DFT results

crystal & space group & theory & remark & result \\
\hline
RhPt2Cu & Cmmm & r²SCAN & - & mean Bader charge on rhodium atoms 0.14 e; mean Bader charge on platinum atoms -0.28 e; mean Bader charge on copper atoms 0.43 e \\
monoclinic sodium palladium uranium sulfide (Na2Pd2US4) & C2/m, no. 12 & r²SCAN & - & magnetic moment 0.0 μ_B/atom \\
monoclinic potassium chromium tin bromide (K2CrSnBr6) & P2_1/c, no. 14 & r2SCAN+U+rVV10 & - & size of the Cr NMR quadrupolar coupling C_Q 32.1 MHz; frequency of the uppermost Cr NQR line 16.8 MHz; EFG V_zz (Sn) -5.68 ×10²¹ V/m²; asymmetry parameter η of the Sn EFG tensor 0.48 \\
Cs3RbNp2Se6 & C2/m & HSE06 & - & calculated energy gap 1.8 eV \\
tetragonal Cs3Sn2I2Cl5 & I4/mmm, no. 139 & r2SCAN+rVV10 & - & EFG V_zz (Sn) -3.49 ×10²¹ V/m²; asymmetry parameter η of the Sn EFG tensor 0.00; EFG V_zz (I) 17.3 ×10²¹ V/m²; asymmetry parameter η of the I EFG tensor 0.00; size of the I NMR quadrupolar coupling C_Q 288 MHz; frequency of the uppermost I NQR line 86.5 MHz \\
VCrFeSi & F-43m & r²SCAN & - & small-sphere absorption in water over the 400–700 nm range 5.9 μm²/μm³; small-sphere absorption in water over the 700–1350 nm range 2.5 μm²/μm³ \\
trigonal GdYAsI2 & P3m1, no. 156 & r2SCAN+rVV10 & - & magnetic moment 0.0 μ_B/atom \\
orthorhombic K2HI2O6Cl & Pca2_1, no. 29 & r²SCAN & - & B/G 1.69; longitudinal wave velocity 3.56 km/s; transverse wave speed c_T 2.05 km/s; v_m 2.28 km/s; Debye temperature T_D 260 K; lower limit of lattice thermal conductivity 0.63 W/m-K \\
BaCa2LaTe4 & P2/m & r2SCAN+rVV10 & - & mean atomic volume 35 Å3/atom \\
FePt4Ag & P4/mmm & r²SCAN & - & real part of the dielectric constant at a wavelength of 633 nm -14; imaginary relative permittivity (2nk) at 633 nm 24 \\
triclinic Na3Gd(PO4)2 & P-1, no. 2 & r²SCAN & - & magnetic moment 0.5 μ_B/atom \\
Rh5PdZn6 & Cmmm & r²SCAN & - & calculated energy gap 0.0 eV \\
triclinic manganese oxide (Mn3O5) & P-1, no. 2 & r2SCAN+U & - & enthalpy of formation -1.9 eV per atom \\
orthorhombic Na2MnSi2O6 & Pnnm, no. 58 & r2SCAN+U & - & max. atomic-sphere spin moment m_s 4.28 μB; average spin splitting within 1 eV below the valence band maximum 0.000 eV; average spin splitting in the lowest 1 eV of unoccupied states 0.005 eV; stabilization energy of the best altermagnetic state over the best competing magnetic state -0.1 meV per magnetic atom \\
orthorhombic Zr-Ag-Au compound ZrAgAu & Imm2, no. 44 & r²SCAN & - & stiffness matrix element C44 69.8 GPa; stiffness matrix element C55 46.4 GPa; stiffness matrix element C66 90.5 GPa \\
AuRhBr4 & C2/c & r2SCAN+rVV10 & - & enthalpy of formation -0.3 eV per atom \\
orthorhombic scandium aluminum germanide (Sc2AlGe2) & Immm, no. 71 & r²SCAN & - & reflectance at 450 nm 48 %; reflectance at 550 nm 52 %; reflectance at 633 nm 54 %; reflectance at 650 nm 54 % \\
triclinic C18H24N6O6S2 & P-1, no. 2 & r2SCAN+rVV10 & - & stiffness matrix element C45 0.8 GPa; stiffness matrix element C46 -0.1 GPa; stiffness matrix element C56 -0.1 GPa \\
tetragonal titanium zinc antimonide (Ti2ZnSb3) & P-4m2, no. 115 & r²SCAN & metallic, and in good metals electrons carry most of the heat & electronic thermal conductivity κ_e at room temperature estimated using the Wiedemann-Franz law 15 W/m-K; B/G 1.56; longitudinal wave velocity 4.90 km/s; transverse wave speed c_T 2.88 km/s; v_m 3.19 km/s; Debye temperature T_D 349 K; lower limit of lattice thermal conductivity 0.80 W/m-K \\
tetragonal La-Au-Ga-Al compound LaAu2GaAl & P4/nmm, no. 129 & r²SCAN & - & per-atom electron population of the occupied La(5d) states 2.1; centre of gravity of the occupied La 5d states with respect to the Fermi energy -2.34 eV; per-atom electron population of the occupied La(4f) states 0.2; centre of gravity of the occupied La 4f states with respect to the Fermi energy -1.91 eV; per-atom electron population of the occupied Au(5d) states 9.5; centre of gravity of the occupied Au 5d states with respect to the Fermi energy -5.22 eV \\
Sr3Ag4Sn2 & C2/m & r²SCAN & - & small-sphere absorption in water over the 400–700 nm range 29 μm²/μm³; small-sphere absorption in water over the 700–1350 nm range 6.9 μm²/μm³ \\
orthorhombic potassium yttrium borohydride & Cmcm, no. 63 & r²SCAN & - & avg. Bader vol. (K) 22.1 Å³; avg. Bader vol. (Y) 13.7 Å³; avg. Bader vol. (B) 3.9 Å³; avg. Bader vol. (H) 11.4 Å³ \\
rhombohedral Ca-Rh-Ir compound Ca2RhIr3 & R-3m, no. 166 & r²SCAN & - & N(E_F) including spin-orbit coupling 0.88 per eV per atom; E_coh with spin-orbit coupling 5.28 eV per atom \\
rhombohedral Ba-Pd compound Ba4Pd3 & R-3m, no. 166 & r²SCAN & - & color coordinate L* 72; a* (CIELAB colour) 1; yellowness (b*) 3; chroma (C*_ab) 4 \\